DFT results

WC gives orthorhombic FeHfB4(110) surface (space group Cmmm, orthorhombic) (11.1 Å thick) a N(E) within ~0.2 eV of EF of 0.467 states/eV per atom.
DFT-HSE06 gives Ag substituting for Zr in ZrO2 (space group P42/nmc) (1 in 8) a calculated widest gap in the density of states around EF of 3.334 eV, a calculated ε(lowest unoccupied) − ε(highest occupied) of 1.526 eV, a total magnetization of the cell of 1 Bohr magnetons and a maximum atom-resolved spin moment of 0.256 Bohr magnetons. Experimentally, undoped ZrO2 (tetragonal, P42/nmc) has a band gap of 5.8 eV.
DFT-r2SCAN gives a neutral Ta-on-Li antisite defect in cubic AlCoTaLi (space group F-43m, cubic) (32 atoms/cell) a total magnetization of the cell of 2 Bohr magnetons and a maximum atom-resolved spin moment of 0.637 Bohr magnetons.
r²SCAN+rVV10 predicts that a neutral Ni vacancy in NiAu2In (space group P4/mmm) (32-atom cell) has a N(E) within ~0.4 eV of EF of 0.429 states/eV per atom.
PET-MAD-S 1.6 (machine-learned potential) gives rhombohedral ordered In0.5Ga0.5F3 (space group R-3, rhombohedral) a formation energy from the elements of -2.88 eV per atom.
DFT-r2SCAN predicts that a substitutional Bi impurity at the Se site (site 2 of 2) in orthorhombic ordered Cd0.5Zn0.5Se0.5Te0.5 (space group I212121, orthorhombic) (1 in every 8 substituted) has a unit-cell edge length a of 6.083 Å, a b-axis length of 6.067 Å, a cell length c of 25.18 Å, a ⟨d⟩ from the doped site to its 4 NNs of 2.762 Å and a volume change per atom of 1.597 %.
TASK predicts that tetragonal Ru2SrGe2 (space group I4/mmm, tetragonal) has a N(E) within ~0.2 eV of EF of 0.350 states/eV per atom.
WC gives a substitutional Al impurity at the Ge site (site 2 of 2) in rhombohedral ordered GeZr0.5Ti0.5O3 (space group R3m, rhombohedral) (1 in every 6 substituted) (remark: doubtful: it includes the strain energy of another functional's geometry) a ΔE_sub of -0.80 eV.
SCAN0 gives a substitutional Mg impurity at the Ti site in LiNbO3-type TiZnO3 (doped with 12.5% magnesium) (remark: doubtful: the k-mesh, or the interpolation on it, may be too coarse) a calculated ε(lowest unoccupied) − ε(highest occupied) of 0.000 eV.
PET-OMat-S (machine-learned potential) gives IrCo2Ni (space group P-6m2) (remark: without LO-TO splitting) a highest Γ-point phonon frequency of 275 cm-1.
DFT-r2SCAN gives a neutral O-site vacancy (site 2 of 5) in monoclinic HfSc2SiO7 (space group Cm, monoclinic) (pure-element reservoirs, 44-atom supercell) a defect formation energy of 6.85 eV.
DFT-PBEsol predicts that a (0001) thin film of Sn3Ni2 (roughly 12 angstroms thick) has a unit-cell edge length a of 4.148 Å, an average nearest-neighbor distance of 2.554 Å and a thickness d from the bottommost to the topmost atom of 10.40 Å.
DFT (LDA) gives cubic SnCoRhTi(110) surface (space group F-43m, cubic) (6.5 Å thick) (remark: not the ground state) a N(E) within ~0.2 eV of EF of 0.638 states/eV per atom.
r²SCAN+D4 gives rhombohedral Cu3Ag2 (space group R-3m, rhombohedral) a mean atomic volume of 13.8 Å³ per atom.
DFT-HSE06 gives a substitutional Sb impurity at the Sn site in tetragonal SnZrSe4 (space group I-4, tetragonal) (1 in every 5 substituted) a calculated widest gap in the density of states around EF of 1.057 eV, a calculated ε(lowest unoccupied) − ε(highest occupied) of 0.339 eV, a total magnetization of the cell of 1 Bohr magnetons and a maximum atom-resolved spin moment of 0.105 Bohr magnetons.
HISS gives monoclinic VTi3C2N2(010) surface (space group Cm, monoclinic) (5.9 Å thick) (remark: doubtful: it includes the strain energy of another functional's geometry) a specific surface energy of 3.35 J/m2.
DFT-PBEsol predicts that Sr7CaNi2S12 (space group R32) has a formation energy from the elements of -1.56 eV per atom.
DFT-r2SCAN predicts that a neutral Al self-interstitial in hexagonal AlCuMg14 (space group P-6m2, hexagonal) (48 atoms/cell) (remark: doubtful: a reported test of magnetic order or of stability may not show what is said of it) has a maximum atomic displacement in the host lattice of 2.824 Å.
PET-MAD-S 1.6 (machine-learned potential) gives tetragonal W5Ta4Ti (space group P4/mmm, tetragonal) a mean atomic volume of 16.7 Å³ per atom.
BEEF-vdW predicts that tetragonal HgAg2GeTe4 (space group I-4, tetragonal) has a calculated ε(lowest unoccupied) − ε(highest occupied) of 0.034 eV.
HSE06+D3(BJ) predicts that triclinic MgP2H10O10 (space group P-1, triclinic) has a calculated widest gap in the density of states around EF of 7.137 eV and a calculated ε(lowest unoccupied) − ε(highest occupied) of 7.137 eV.
DFT-HSE06 gives a (11-20) film of Ti2SnN (about 8 Å thick (on the ordered crystal's own axes), with Si for the outermost Sn) (remark: doubtful) a work function φ of 3.54 eV.
EAM (force field) gives the (100) surface of MgZrAg (space group P4/nmm) (11.5 Å film) a specific surface energy of 1.04 J/m2.
DFT-r2SCAN gives trigonal Ni3Sr2(10-10) surface (space group P-3m1, trigonal) (3.5 Å thick) a total magnetic moment per atom of 0.35 μB/atom.